Compound  System  Method  Remark  Ground-state QTAIM charge of Hf [e]  Atoms-in-molecules (AIM) charge on Hf with the core vacancy present and its charge counted [e]
a-HfO2 (6.7 OH/nm²)  surface Hf atom (bonded to 6 O, and to O of the adsorbate; 3.0 Å below the adsorbate-free surface's top heavy atom) beside the adsorbed product of the step O-AlMe2* + H2O → O-AlMe(OH)* + CH4 (earlier: AlMe3 monomer binds at O-H and loses Me as CH4), adsorbed at an areal density of 0.84/nm²  r2SCAN on r2SCAN+rVV10 geometries  one small patch, and a learned potential made the glass; the product may have lower forms  2.69  2.84